DFT results

gaseous CoCl2(thf)⁺, quintet, cation of: dichloro(tetrahydrofuran)cobalt; ωB97M-V//ωB97X-D3(BJ) (remark: the triplet is spin-contaminated, so the true gap may differ much); E(triplet) − E(quintet) 0.55 eV